DFT results

Q: What does HISS give for a Si dangling bond (backed by three C) with added O near the interface of nitrided SiO2 on the polar faces of 4H-SiC (0.7 Å into the 4H-SiC from interface 1, the Si face, (0001), of 4H-SiC against nitrided SiO2) (remark: one site in one model; a metastable level in HSE06; a lower structure may be missing; the passivant also bonds to other atoms; a nearby site is lower; a lower state of another sort isn't counted; the same calculation in HSE06 missed its lab check)?
A: The transition level above valence band of 4H-SiC (+1/0) is 0.11 eV.

Q: What does HSE06 give for Fe on Ga's site in beta-Ga2O3 (space group C2/m) (charge -1, spin 2, on the Ga site with 6 O at a mean 2.00 Å, about Cs symmetry, nucleus: Fe with 6 O at 2.01 to 2.22 Å, part of the defect and with the most spin) (remark: transition-metal guests' couplings missed their lab check; the orbital term is left out, and may be large)?
A: The principal ⁵⁷Fe hyperfine value (smallest in size) is -10.2 MHz, the principal ⁵⁷Fe hyperfine value (middle in size) is -24.9 MHz, the principal ⁵⁷Fe hyperfine value (largest in size) is -29.8 MHz and the core-polarization part of the isotropic ⁵⁷Fe hyperfine coupling is -31.3 MHz.

Q: What does r2SCAN molecular dynamics give for one impact of a neutral 15 eV Ar atom on bare TiN(100) (incident along the normal, aimed at a point 0.1 Å from the highest atom, which is N, on a line that passes 0.10 Å from N at the top and 0.10 Å from Ti 2.2 Å below the top, slab at 0 K, at the moment of the greatest force on the projectile) (remark: one trajectory, not a mean)?
A: The force on the projectile is 16.2 eV/Å, the distance from the projectile to the nearest N atom is 1.78 Å, the depth of the projectile (below the host's highest atom, negative above it) is -1.02 Å and the kinetic energy of the projectile is 0.05 eV.

Q: What does HSE06 give for Mn on Ga's site next to a vacancy of N in wurtzite GaN (space group P63mc) (charge +2, spin 3/2, about Cs symmetry, nucleus: Ga with 4 N at 1.93 to 1.99 Å, 3.17 Å from the atom with the most spin, mean of 2 alike) (remark: may be spin-contaminated)?
A: The quadrupole coupling eQVzz/h of ⁶⁹Ga is 11.8 MHz, the field-gradient asymmetry η is 0.43, the net spin on the atom (in its Voronoi cell) is 0.009 electrons, the net s spin on the atom (in its PAW sphere) is 0.004 electrons and the net p spin on the atom (in its PAW sphere) is 0.007 electrons.

Task: estimate the dielectric-dependent r2SCAN hybrid on r2SCAN geometries result for the In vacancy at the In core of the 90° Shockley partial in InP (space group F-43m) (Burgers vector 1/6⟨112⟩, line along ⟨110⟩, glide plane (111), core structure: glide set, with the double-period reconstruction, one defect per 16.7 Å of line) (remark: the same calculation in r2SCAN missed its lab check in Si; includes the potential of a charged line, which depends on the cell; a neighbour fills the vacancy at the core or in the bulk).
Answer: binding energy to the dislocation (positive if they attract, charge +1) 2.35 eV

Task: estimate the PBE0-D3(BJ)//ωB97X-D3(BJ) result for the reactant complex of the gas-phase protolysis MoO(NH2)2Cl2 + NH3 → MoO(NH2)3Cl + HCl (singlet) (remark: not checked against measurements).
Answer: enthalpy at 298 K relative to the separated reactants -63.4 kJ/mol

Task: estimate the PBEsol result for the band of the Hf-O stretch of OH bonded to two Hf (mixed with the bend of OH bonded to two Hf; the higher in wavenumber of 2 such; one mode per cell) at the reacting site before the step O-H* + O-Hf(OH)3* → (O)2Hf(OH)2* + H2O (earlier: HfCl4 binds at O-H and loses Cl as HCl, then H2O replaces the grafted group's Cl with OH, releasing HCl (three times)) on hydroxylated monoclinic HfO2(-111), with 2.3 terminal OH and 2.3 bridging OH per nm² (1.3 nm² cell) (remark: not checked against measurements; less sure, as it couples to atoms that were held).
Answer: infrared intensity (per cell, field normal to the surface) 33 km/mol

Q: What does ωB97M-V/C-PCM//B3LYP-D4 give for the aqueous cleavage of the Ge-H bond of GeH2(GeH3)-H (a cluster model of germanium) by F⁻ with NH4⁺ (extra explicit H2O: 3, etchant: 1 mol/L, preassociated, pathway: direct, no adduct) (remark: this method missed its lab check; the change with temperature is unreliable; ωB97M-V's barriers for Ge and SiGe are far above those from measured etch rates)?
A: The log10 of the Eyring rate per bond in s⁻¹ (80 °C, 1 mol/L of preassociated etchant) is -11.2.

Q: What does HSE06 ΔSCF on r2SCAN+rVV10 geometries give for a C atom (bonded to 3 H and Al; C-Al 1.98 Å) of intact adsorbed AlMe3 on (10-10) face of beta-Si3N4 bearing 4.5 NH2 and 4.5 NH species per square nanometre (at a coverage of 0.76/nm²) (remark: not checked against measurements)?
A: The core-level C 1s binding-energy shift (relative to C bonded to 3 H and Al in gaseous AlMe3) is -2.16 eV.

Task: estimate the LAK on r2SCAN geometries result for an O atom (bonded to 3 In and 1 Zn; 2.67 Å from the defect) at an O vacancy (charge +2; the missing O was bonded to 4 In; nearest metals In at 2.2 Å, In at 2.5 Å, In at 2.5 Å, In at 2.6 Å and In at 3.1 Å) in amorphous 4:1:1 indium-gallium-zinc oxide (remark: such values missed their lab check; a learned potential made the glass).
Answer: quadrupole coupling C_Q of ¹⁷O -1.94 MHz

Task: estimate the TASK on r2SCAN+rVV10 geometries result for the Ru/o-HfO2/Ru stack in short circuit ((111)-oriented Pca2_1 film, (0001)-oriented metal) (6 cation planes thick, hcp Ru strained to fit the film, abrupt single-domain model, polarization counted from cubic fluorite, with 1/2 O removed for each outermost cation at its top interface, polarized away from the top interface) (remark: the same calculation in HSE06 missed its lab check).
Answer: electron barrier (interface that the polarization points away from) 2.41 eV, electron barrier (interface that the polarization points toward) 2.83 eV, hole barrier (interface that the polarization points away from) 3.41 eV and hole barrier (interface that the polarization points toward) 2.99 eV

Q: What does ωB97X-D3(BJ) give for the transition state of the gas-phase ligand exchange Pt(CH3)3Cp + GeH4 → PtH(CH3)2Cp + GeH3CH3 (singlet path)?
A: The magnitude of the imaginary frequency is 77 cm-1, the Pt-Ge distance (additional bond between the two reactants) is 2.49 Å, the Pt-Ge Mayer bond order (additional bond between the two reactants) is 0.57 and the total Hirshfeld charge on the first reactant's atoms is -0.07 e.

Task: estimate the HISS result for a near-interface Ge dangling bond with two Si and one Ge back-bonds at SiO2 on strain-relaxed Si0.5Ge0.5(001) (0.5 Å into the Si0.5Ge0.5 from interface 2, total charge +1, reaction: Ge-H + H in a bond of the channel → bare Ge + H2) (remark: one path at one site in one model; the reactants have a lower arrangement; the same calculation in HSE06 missed its lab check).
Answer: forward barrier 1.62 eV and reaction energy (final less initial state) 0.78 eV

Q: What does DD-PBE0 on HSE06 geometries give for Mn replacing Ti in rutile TiO2 (space group No. 136) (charge +1, spin 2, about C1 symmetry, nucleus: O with 1 Mn at 1.96 Å and 2 Ti at 2.19 Å, 1.96 Å from the atom with the most spin) (remark: a lower, rearranged state exists)?
A: The isotropic ¹⁷O hyperfine coupling a is -9.39 MHz, the axial ¹⁷O hyperfine coupling b (A∥ = a + 2b) is -29.0 MHz, the quadrupole coupling eQVzz/h of ¹⁷O is -10.7 MHz and the net spin on the atom (in its Voronoi cell) is 0.762 electrons.

Task: estimate the r2SCAN result for an O atom (bonded to 1 In and 3 Zn; 3.35 Å from the defect) at an O vacancy with one H 3.6 Å away (charge -1; as H on metal; the missing O was bonded to 1 In, 2 Ga and 1 Zn; the metals nearest to the vacant site are Ga at 1.3 Å, In at 1.7 Å, Zn at 2.7 Å, Ga at 3.1 Å and Zn at 3.3 Å) in amorphous 2:1:3 indium-gallium-zinc oxide (remark: such values missed their lab check; a learned potential made the glass; metals trap two of the electrons, and in HSE06 such forms are almost never as stable as charge +1).
Answer: quadrupole coupling C_Q of ¹⁷O -3.24 MHz and field-gradient asymmetry η 0.51

Q: What does r2SCAN on HSE06 geometries give for B replacing Si complexed with F replacing C in 4H-SiC (4H polytype, charge +1, spin 1/2, on the hexagonal site of Si and the quasi-cubic site of C, about C1 symmetry, nucleus: Si with 1 F at 1.83 Å and 3 C at 1.83 to 1.85 Å, 3.47 Å from the atom with the most spin) (remark: this charge is never the stable one; the isotropic part lacks core polarization)?
A: The isotropic ²⁹Si hyperfine coupling a is -13.6 MHz and the axial ²⁹Si hyperfine coupling b (A∥ = a + 2b) is -5.24 MHz.